Calculated properties

MgZn3Se4 [P-43m]
functional: r2SCAN with spin–orbit coupling
valence split off energy: 0.37 eV
valence spin splitting: 0.00 meV
conduction spin splitting: 0.00 meV

rhombohedral RbNp(AsO4)2 [#148]
functional: r2SCAN
magnetisation: 0.11 T

LaAuSn [F-43m]
functional: r2SCAN shifted to the HSE06 gap
refractive index at long wavelengths: 4.53
electronic permittivity: 20.5
refractive index at 589 nm: 4.52
onset of direct absorption at 1 per μm: 0.90 eV
calculated onset above band gap: 0.57 eV
onset of direct absorption at 10 per μm: 1.35 eV

monoclinic Rb2IrCl2F4 [#12]
functional: r2SCAN
quadrupole coupling size (Cl): 42.2 MHz
highest NQR line (Cl): 21.1 MHz
field gradient Vzz (F): 16.9 ×10²¹ V/m²
field gradient's asymmetry (F): 0.43

orthorhombic La2YAuTe5 [#36]
functional: r2SCAN+rVV10
formation energy: -1.5 eV per atom

orthorhombic Ni2RhCu5 [#55]
functional: r2SCAN
states at the Fermi level: 0.67 per eV per atom

monoclinic Cs2TlPb2F7 [#12]
functional: r2SCAN shifted to the HSE06 gap
refractive index at 589 nm (along b): 1.73
refractive index at 589 nm (at 23° from c): 1.75
refractive index at 589 nm (at 37° from a): 1.75

trigonal Ti2Nb4Mo3 [#164]
functional: r2SCAN
colour CIELAB (L*): 81
colour CIELAB (a*): 0.00
colour CIELAB (b*): 1
colour CIELAB (C*): 1

monoclinic Hf3Pt4Zn2 [#12]
functional: r2SCAN
states at Fermi level with spin-orbit coupling: 0.50 per eV per atom
cohesive energy with spin-orbit coupling: 5.53 eV/atom

Rb3PrBi2Se6 [C2/m]
functional: r2SCAN+rVV10 shifted to the HSE06 gap
refractive index at 589 nm (perpendicular to the ab plane): 2.76
refractive index at 589 nm (along b): 3.13
refractive index at 589 nm (along a): 3.14

hexagonal LaMn2Pt3 [#191]
functional: r2SCAN
shear modulus: 69.7 GPa
Young's modulus: 180 GPa
Poisson ratio: 0.29
density: 12.4 g/cm³
hydrostatic bulk modulus: 141 GPa
universal anisotropy index: 0.11

hexagonal La3ReO6Cl3 [#176]
functional: r2SCAN
volume: 16 Å³ per atom